We ran LDA on B2 CoFe in Pm-3m (remark: doubtful: it includes the strain energy of another functional's geometry) and found that its heat of formation is 0.01 eV per atom.